* TiN (titanium mononitride) in I4/mmm, $\mathrm{C_{N}}$, 25% C-doped, under -0.75% (001) epitaxial strain: DFT (PBEsol) density of states within about 0.4 eV of the Fermi level 0.335 states/eV per atom
* L10 AuPd in P4/mmm: DFT (PBE) (remark: doubtful) density of states within about 0.4 eV of the Fermi level 0.732 states/eV per atom
* CuO$_{4}$Sn$_{3}$ in Pmm2, neutral $\mathrm{V_{O}}$ (next to 2 Cu and 2 Sn), 32-site supercell: PBE+D3(BJ) density of states within about 0.4 eV of the Fermi level 0.168 states/eV per atom
* HfN$_{4}$Zr$_{3}$ in Pm-3m: rev-vdW-DF2 density of states within about 0.4 eV of the Fermi level 0.312 states/eV per atom
* C$_{2}$GeSn$_{3}$ in I-4m2, neutral $\mathrm{V_{Sn}}$ (2-fold site), 30-site supercell: DFT (PBE) density of states within about 0.4 eV of the Fermi level 0.238 states/eV per atom
* Ir$_{3}$O$_{8}$Ru in Cmmm, neutral $\mathrm{V_{Ir}}$ (site 2 of 2), 24-site supercell: DFT (PBE) density of states within about 0.4 eV of the Fermi level 0.551 states/eV per atom
* antifluorite dimagnesium stannide in Fm-3m, neutral $\mathrm{V_{Mg}}$, 24-site supercell: r2SCAN+SOC (remark: doubtful) density of states within about 0.4 eV of the Fermi level 0.226 states/eV per atom
* Hf3Zr3C4N2 in P321: DFT (PBEsol) density of states within about 0.4 eV of the Fermi level 0.302 states/eV per atom, energy of mixing from HfZrN2 and HfZrC2 in the P-6m2 structure 20.26 meV/atom
* AgAl in P-6m2, neutral $\mathrm{V_{Al}}$, 36-site supercell: DFT (PBE) density of states within about 0.4 eV of the Fermi level 0.236 states/eV per atom
* HfN$_{6}$Nb$_{4}$Ta in Pm, $\mathrm{P_{N}}$ (next to 1 Hf, 3 Nb and 2 Ta), 1 of 12 replaced: DFT (PBE) density of states within about 0.4 eV of the Fermi level 0.306 states/eV per atom
* NbS$_{2}$Te$_{2}$W in P3m1: DFT-LDA (remark: doubtful: the average over energy may be far from the value at the Fermi level itself, and can even change the other way) density of states within about 0.4 eV of the Fermi level 0.454 states/eV per atom
* Hf$_{2}$N$_{6}$Nb$_{3}$W in P3m1, $\mathrm{Ta_{W}}$, 1 of 4 replaced: r2SCAN meta-GGA density of states within about 0.4 eV of the Fermi level 0.287 states/eV per atom
* SbBN2 in P3m1, Se substituting for N (site 2 of 4), 25% Se: r2SCAN+rVV10 density of states within about 0.4 eV of the Fermi level 0.153 states/eV per atom
* Li2ZnSi3 in Cm, neutral Li-on-Si antisite (next to 3 Li and 4 Si), 24-atom cell: DFT (PBE) density of states within about 0.4 eV of the Fermi level 0.229 states/eV per atom
* C$_{4}$GeSi$_{4}$Sn in Cm: GFN1-xTB (tight binding) density of states within about 0.4 eV of the Fermi level 0.094 states/eV per atom
* CoNiSi$_{4}$ in P4/mmm, $\mathrm{Pt_{Ni}}$, 1 of 4 replaced: PBE+rVV10L density of states within about 0.4 eV of the Fermi level 0.199 states/eV per atom
* A15 AlV$_{3}$: r2SCAN meta-GGA (remark: doubtful) density of states within about 0.4 eV of the Fermi level 1.163 states/eV per atom, spin polarisation near the Fermi level -20.57 %
* Al$_{6}$MoTi in C2/m, $\mathrm{Zn_{Al}}$ (next to 8 Al, 3 Mo and 1 Ti), 1 of 18 replaced: r2SCAN meta-GGA density of states within about 0.4 eV of the Fermi level 0.268 states/eV per atom
* MnFeNi in I4mm: DFT (PBE) density of states within about 0.4 eV of the Fermi level 1.181 states/eV per atom, largest spin moment on one atom 2.172 μB
* B$_{2}$Co$_{3}$Sc in P6/mmm, $\mathrm{C_{B}}$, dopant: C, 16.7%: DFT (PBEsol) density of states within about 0.4 eV of the Fermi level 0.539 states/eV per atom
* Nb$_{6}$PbSn in Pm-3, $\mathrm{In_{Sn}}$, 1 of 4 replaced: DFT (PBEsol) (remark: doubtful) density of states within about 0.4 eV of the Fermi level 1.075 states/eV per atom
* Co9S8 in I4/mmm, Fe substituting for Co (7-fold site), 1 in 18: WC (remark: doubtful) density of states within about 0.4 eV of the Fermi level 0.479 states/eV per atom
* Al$_{4}$CuRh in I422, $\mathrm{Sn_{Al}}$, 1 of 16 replaced: DFT (PBE) density of states within about 0.4 eV of the Fermi level 0.424 states/eV per atom
* MoS$_{4}$Ti in P-6m2, neutral $\mathrm{V_{S}}$ (next to 3 Mo), 24-site supercell: r2SCAN+rVV10 density of states within about 0.4 eV of the Fermi level 0.275 states/eV per atom
* Mg3CdPb2O8 in R-3m: PBE+D3(BJ) (remark: doubtful) density of states within about 0.4 eV of the Fermi level 0.035 states/eV per atom
* K2PbSiTe4 in C2/m, Al substituting for Si, 25% Al: DFT (PBE) density of states within about 0.4 eV of the Fermi level 0.476 states/eV per atom
* TiSi (titanium monosilicide) in Cmmm, $\mathrm{Zr_{Ti}}$, dopant: Zr, 12.5%: DFT-LDA density of states within about 0.4 eV of the Fermi level 0.577 states/eV per atom
* N$_{6}$TiV$_{2}$W$_{3}$ in Imm2: DFT (PBEsol) density of states within about 0.4 eV of the Fermi level 0.367 states/eV per atom
* Ag$_{3}$Al$_{6}$Ni in P-3m1: r2SCAN meta-GGA density of states within about 0.4 eV of the Fermi level 0.247 states/eV per atom, energy of mixing from Ag2Al3 and Ni2Al3 in the P-3m1 structure 15.38 meV/atom
* AgAuPd$_{4}$Sn$_{4}$ in Pm: revTPSS density of states within about 0.4 eV of the Fermi level 0.327 states/eV per atom
* Li3Ag3Sn2 in Pmm2: DFT (PBE) density of states within about 0.4 eV of the Fermi level 0.296 states/eV per atom
* Ba$_{2}$KNb$_{3}$O$_{9}$ in P-3m1, $\mathrm{W_{Nb}}$ (site 2 of 2), dopant: W, 16.7%: DFT (PBEsol) density of states within about 0.4 eV of the Fermi level 0.217 states/eV per atom